At the PBEsol on r²SCAN+rVV10 geometries level, a short-circuited Pt(111)/wurtzite Al0.67Sc0.33N(0001)/Pt(111) capacitor (8 cation planes thick, ordered alloy with zigzag chains of the rarer cation, fcc Pt strained to fit the film, abrupt single-domain model, with 1/3 N added for each outermost cation at its top interface, polarized toward the top interface) (remark: not checked against measurements; includes any change in the interface's reconstruction) shows an energy change from the stoichiometric interface (relative to N2 at 0 K, uncorrected) of 0.17 eV per N added.

According to PBEsol on r²SCAN+rVV10 geometries, a shorted capacitor of wurtzite Al0.67Sc0.33N (0001) between Mo(110) electrodes (8 cation planes thick, ordered alloy with zigzag chains of the rarer cation, bcc Mo strained to fit the film, abrupt single-domain model, with 2/3 N added for each outermost cation at its top interface, polarized toward the top interface) (remark: not checked against measurements; includes any change in the interface's reconstruction) has an energy change from the stoichiometric interface (relative to N2 at 0 K, uncorrected) of -1.88 eV per N added.

According to LDA on r²SCAN+rVV10 geometries, a shorted FeCAP made of (001)-oriented Pca21 Hf0.5Zr0.5O2 and Mo(110) electrodes (8 cation layers thick, ordered alloy, bcc Mo strained to match the film, abrupt interfaces, single domain, polarization relative to cubic fluorite, 1/2 extra N per outermost cation at the top interface, P pointing away from that interface) (remark: not checked against measurements; includes any change in the interface's reconstruction) has an energy change from the stoichiometric interface (relative to N2 at 0 K, uncorrected) of -2.24 eV per N added.

At the r²SCAN+rVV10 level, a short-circuited Al(111)/wurtzite Al0.67Sc0.33N(0001)/Al(111) capacitor (8 cation planes thick, ordered alloy with zigzag chains of the rarer cation, fcc Al strained to fit the film, abrupt single-domain model, with 1/3 N added for each outermost cation at its top interface, polarized toward the top interface) (remark: not checked against measurements; an electrode reconstructed; an electrode reconstructed in the reference capacitor; includes any change in the interface's reconstruction) shows an energy change from the stoichiometric interface (relative to N2 at 0 K, uncorrected) of -2.72 eV per N added.